Compound & Space group & Case & Functional & Strain energy [meV per atom] & Stress in shear [GPa] \\
\hline
PbSiCl$_6$ & P312 & [11$\bar{2}$0]–[0001] shear strain: +0.75% & PBE+D3(BJ) & 0.002 & 0.002 \\